N on O's site with added H near the interface of amorphous HfO2 on amorphous In3GaZn2O8, 2.6 Å into the amorphous In3GaZn2O8 from interface 1 by r2SCAN (remark: one site in one model; one charge is only metastable; the glass itself may hold the carrier; the passivant doesn't stay bonded at the defect; includes a wider rearrangement of the stack; the same calculation in HSE06 missed its lab check) -> trap energy E_T − E_V for the +2/+1 transition, with respect to the a-In₃GaZn₂O₈ valence band 1.27 eV